Calculated properties

Q: What does MACE-MPA-0 (machine-learned potential) give for monoclinic GaInMo2O8 (space group No. 5) (remark: doubtful: the cell and its end members may not have kept one structure)?
A: The energy of mixing from MoInO4 and MoGaO4 in the C2/c structure is 5.503 meV/atom.